Simulation summary

HSE06 ΔSCF on r²SCAN geometries run on low-density a-InGaZnO₄ model with ρ = 4.75 g·cm⁻³, O atom (neighbours Ga at 1.81 Å (which has 4 O), Zn at 1.86 Å (3 O), In at 2.44 Å (4 O); 3.69 Å from the defect) at an O vacancy holding one H (charge -1; as H on metal; the missing O was bonded to 2 In and 1 Ga; nearest metals Ga at 1.7 Å, In at 2.6 Å, Ga at 3.2 Å, Zn at 3.3 Å and In at 3.5 Å) (remark: not checked against measurements; a learned potential made the glass; it may ionize in a larger cell; metals trap two of the electrons, and in HSE06 such forms are almost never as stable as charge +1; without the cell's charged background, about 0.2 eV higher per unit of positive charge) finished: O 1s core-level binding energy shift relative to the O average in the defect-free film = -1.00 eV
r²SCAN run on TaSi₂ (P6₂22, hexagonal), Au_Ta (remark: not checked against measurements) finished: Au impurity formation energy, referenced to bulk Au and bulk Ta = 4.06 eV
RPBE on r²SCAN+rVV10 geometries run on MFM capacitor at V = 0 (film: Pca21 Hf₀.₅Zr₀.₅O₂ (001), both electrodes: W (110)), thickness: 8 cation planes, alloy: ordered, electrodes: bcc W strained to the film, model: abrupt, single-domain, P reference: cubic fluorite, top interface: 100% Y on the outermost cation sites and 1/2 O removed per site, P direction: top to bottom (remark: not checked against measurements) finished: out-of-plane electric field Ez inside the film (negative if antiparallel to P) = -3.6 MV/cm
optB88-vdW//rev-vdW-DF2 run on OH adsorbed on Ir(111) with an O precoverage of 7.8 nm⁻², surface cell area 1.03 nm² (remark: the same calculation in rev-vdW-DF2 missed its lab check on clean surfaces) finished: E_form using H₂O gas and H₂ gas as references = 0.59 eV, adsorption energy relative to that on the clean surface (positive = destabilized) = 0.41 eV
r²SCAN run on wurtzite Al0.67Sc0.33N with Be on 4.17% of the cation sites and O on 4.17% of the anion sites, stress-free, one quasi-random Al30Sc16Be2N46O2 cell finished: static dielectric tensor component ε11 = ε22 at constant strain (3 ∥ c) = 9.40, clamped static relative permittivity along the c axis = 13.18
ωB97X-D3(BJ) run on the gas-phase silylation TiCl4 + Si2H6 → Ti(SiH3)Cl3 + SiH3Cl finished: R_Ti–Cl (reacting bond in reactant 1) = 2.16 angstrom, Ti-Cl Mayer BO (reacting bond, reactant 1) = 1.20, q_Hirshfeld(Ti) in the first reactant = 0.42 e, Si-Si bond length (reacting bond, second reactant) = 2.33 angstrom, Mayer bond order of the reacting Si–Si bond in the second reactant = 0.95, second reactant's Hirshfeld charge on the reaction-site silicon atom = 0.2 e
RPBE run on Ru, Cu_Ru (remark: the same calculation in PBEsol missed its lab check) finished: minimum principal component of the elastic dipole tensor (positive = expansive) = -2.0 eV, P2, elastic dipole tensor eigenvalue with P1 ≤ P2 ≤ P3 (positive for expansion) = -2.0 eV, highest principal component of the elastic dipole tensor, P_max (positive for expansion of the host) = -1.0 eV
ωB97M-V/C-PCM//B3LYP-D4 run on aqueous cleavage of the Ge-Ge bond of Ge(OGeH3)3-GeH3 (a cluster model of germanium under its native oxide) by water, +3 explicit H2O, pure H2O, associative (remark: this method missed its lab check) finished: ΔG(separated reactants → reactant complex) at 25 °C = 30.3 kJ/mol, Gibbs free energy of the first intermediate (adduct) relative to the separated reactants at 25 °C = 95.5 kJ/mol, ΔG‡ of TS2 (Ge–Ge scission, 25 °C) measured from the separated reactants = 167.6 kJ/mol, ΔG(IM2) relative to isolated reactants (bond cleaved, new group on central atom, T = 25 °C) = 158.5 kJ/mol, ΔG(separated reactants → TS3) at 25 °C with 2 H transfers in TS3 = 157.4 kJ/mol, relative Gibbs energy of the post-reaction complex (25 °C, separated reactants as zero) = 18.5 kJ/mol